Calculated properties

- trigonal intermetallic Mg4Rh2Ag3 (No. 164), (10-10) surface plane, 11.5-Å-thick slab: PBEsol+DMFT largest lasting magnetic moment of any d shell in the paramagnetic regime 0.057 μB, largest equal-time local magnetic moment of any d shell 0.960 μB, quasi-particle mass in units of the bare band mass 1.061
- AuCrTe2 (R-3m): PBEsol+DMFT largest lasting magnetic moment of any d shell in the paramagnetic regime 3.270 μB, largest equal-time local magnetic moment of any d shell 3.493 μB
- trigonal Nb4Hf2CN5 (No. 156): PBEsol+DMFT largest lasting magnetic moment of any d shell in the paramagnetic regime 0.063 μB, largest equal-time local magnetic moment of any d shell 1.625 μB
- orthorhombic MgNi2As (magnesium nickel arsenide) (No. 63): PBEsol+DMFT largest lasting magnetic moment of any d shell in the paramagnetic regime 0.046 μB, largest equal-time local magnetic moment of any d shell 0.952 μB, quasi-particle mass in units of the bare band mass 1.274